Simulation summary

We ran MACE-MPA-0 (machine-learned potential) on Sc2Pd2Zn (Immm) and found that its Voigt–Reuss–Hill shear modulus is 25.45 GPa, its Young's modulus E in the Hill approximation is 69.71 GPa, its polycrystalline Poisson's ratio ν (Hill average) is 0.369, its longitudinal sound velocity v_l (polycrystalline) is 4.312 km s⁻¹, its v_t (polycrystal) is 1.962 km s⁻¹ and its θ_D from elastic constants is 249.0 K.
When chalcopyrite CdGeP2 (I-42d) is calculated with SevenNet-l3i5 (machine-learned potential), the E_f is -0.11 eV/atom. Measurements on it find a formation enthalpy of -97.2 kJ/mol.
When tetragonal ZrAgCu (I4mm) is calculated with r²SCAN, the E_f is -0.05 eV/atom.
We ran HSE06 on tetragonal CdSiN₂ (I4̄2d) ((001) in-plane biaxial strain of +2.4%) and found that its lowest zone-centre optic mode frequency (negative when imaginary) is 123.8 cm-1.